Calculated properties

When TiNiAl₄ (P1̄) is calculated with MEAM (force field), the modulus of rigidity (Hill average) is 43.49 GPa, the modulus of elasticity (Hill average) is 116.1 GPa, the highest phonon frequency at q = 0 for the cell used in the calculation is 420.9 cm⁻¹, the ΔE relative to the F222 configuration is -80.49 meV per atom, the Poisson's ratio (Hill) is 0.334 and the longitudinal wave velocity of the polycrystalline aggregate is 6.710 km/s. When CuZnS₂O₈ (C2/m) (biaxially strained by +0.75% in the (001) plane) is calculated with PBEsol, the net magnetic moment μ is 0.08 μB/atom.